compound	symmetry	theory	remark	result
hexagonal Al3Ni2CoZr3	P-62m, No. 189	DFT (r2SCAN)	metallic, and in good metals electrons carry most of the heat	B/G 2.43; compressional wave velocity 6.10 km s⁻¹; shear sound velocity 3.14 km s⁻¹; v_m 3.52 km s⁻¹; Debye temperature T_D 418 K; minimum lattice thermal conductivity 1.1 W m⁻¹ K⁻¹
WN	Pnma	DFT (r2SCAN)	-	real part of the dielectric function at 633 nm -0.09; imaginary part of the dielectric constant at a wavelength of 633 nm 27
Li3Ca2TaS6	C2/m	r2SCAN shifted to the HSE06 gap	-	589 nm refractive index for polarization 32° off the c-axis 2.71; n (E ∥ b, λ = 589 nm) 2.75; refractive index n at 13° from [100] (λ = 589 nm) 2.76
tetragonal PtCo4	I4/m, No. 87	DFT (r2SCAN)	-	net magnetic moment μ 1.61 μ_B/atom
tetragonal Rh6WV	P4/mmm, No. 123	DFT (r2SCAN)	-	average QTAIM atomic volume of V 9.3 Å³; average QTAIM atomic volume of W 13.0 Å³; average QTAIM atomic volume of Rh 14.7 Å³
orthorhombic Ni2Ca5Sr2	Cmce, No. 64	DFT (r2SCAN)	-	formation enthalpy 0.00 eV/atom
tetragonal CaTlRbCl4	I4mm, No. 107	r2SCAN+rVV10	-	number of 4p electrons per rubidium atom in filled states 6.0; normalized first moment of the occupied Rb 4p projected density of states about the VBM -8.67 eV; number of 6s electrons per thallium atom in filled states 2.0; normalized first moment of the occupied Tl 6s projected density of states about the VBM -2.79 eV; number of 6p electrons per thallium atom in filled states 0.6; number of 3p electrons per chlorine atom in filled states 5.7
rhombohedral Ru3V2As2	R3m, No. 160	DFT (r2SCAN)	-	B/G 2.78; compressional wave velocity 5.80 km s⁻¹; shear sound velocity 2.86 km s⁻¹; v_m 3.21 km s⁻¹; Debye temperature T_D 392 K; minimum lattice thermal conductivity 1.1 W m⁻¹ K⁻¹
orthorhombic Al3Ba3Si2	Cmcm, No. 63	DFT (r2SCAN)	-	V_zz(Si) -1.20 ×10²¹ V/m²; quadrupole asymmetry parameter for silicon 0.83
monoclinic AuSCl5	P21/c, No. 14	r2SCAN+rVV10	-	mean atoms-in-molecules (AIM) charge on Au 0.76 e; mean atoms-in-molecules (AIM) charge on S 0.63 e; mean atoms-in-molecules (AIM) charge on Cl -0.28 e
NbFe4Ga	F-43m	DFT (r2SCAN)	-	optical absorption per unit volume of a small spherical particle in water between 400 and 700 nm 12 μm²/μm³; optical absorption per unit volume of a small spherical particle in water between 700 and 1350 nm 3.8 μm²/μm³
rhombohedral CeRbTe2	R-3m, No. 166	r2SCAN+rVV10	-	normalized first moment of the occupied Te 5s projected density of states about the VBM -10.36 eV; number of 5p electrons per tellurium atom in filled states 4.8; normalized first moment of the occupied Te 5p projected density of states about the VBM -2.00 eV
tetragonal PtSc4	I4/m, No. 87	DFT (r2SCAN)	-	net magnetic moment μ 0.00 μ_B/atom
perovskite CaRhO3	Pnma	DFT (r2SCAN)	-	average QTAIM atomic volume of Ca 10.8 Å³; average QTAIM atomic volume of Rh 10.9 Å³; average QTAIM atomic volume of O 11.5 Å³
tetragonal ordered Mg0.5Cd0.5S	P-4m2, No. 115	hybrid DFT (HSE06)	-	calculated smallest direct gap 3.15 eV; calculated band gap with SOC 3.13 eV
orthorhombic ordered Mg7Ga0.5Al0.5	Amm2, No. 38	DFT (r2SCAN)	-	ε″ (interband, 3 eV) 3.1; ε″ (interband, 5 eV) 0.59
monoclinic RhSbS4	C2/m, No. 12	r2SCAN+rVV10	-	C44 67.9 GPa; C55 18.0 GPa; C66 11.5 GPa; C15 -1.8 GPa; C25 -3.0 GPa; C35 -26.7 GPa
Sr2Ga2S5	Pbca	r2SCAN shifted to the HSE06 gap	-	n_a(589 nm) 2.32; n (E ∥ b, λ = 589 nm) 2.33; index of refraction along c at a wavelength of 589 nm 2.30
monoclinic PaPb2Cs2S6	C2/m, No. 12	r2SCAN+rVV10	-	average QTAIM atomic volume of Cs 37.8 Å³; average QTAIM atomic volume of Pb 23.6 Å³; average QTAIM atomic volume of Pa 18.8 Å³; average QTAIM atomic volume of S 32.6 Å³
VFe2Pt	P4/mmm	DFT (r2SCAN)	-	average imaginary part of the interband relative permittivity (800–2500 nm) 27
rhombohedral VNbC2	R-3m, No. 166	DFT (r2SCAN)	-	modulus of rigidity (G) 214 GPa; E 512 GPa; lateral contraction ratio ν 0.20; calculated density 6.88 g/cc; bulk modulus under hydrostatic loading 283 GPa; A_U 0.06
monoclinic Ba3Sb2P4O16	C2/c, No. 15	DFT (r2SCAN)	-	energy separation between the two highest valence bands 0.15 eV
tetragonal Ga7CuCa2	P4mm, No. 99	DFT (r2SCAN)	-	450 nm reflectance 62 %; 550 nm reflectance 60 %; 633 nm reflectance 62 %; 650 nm reflectance 62 %
trigonal ScMn2Ba3O9	P-3m1, No. 164	r2SCAN+U	-	site-resolved magnetic moment (Mn) 2.54 μ_B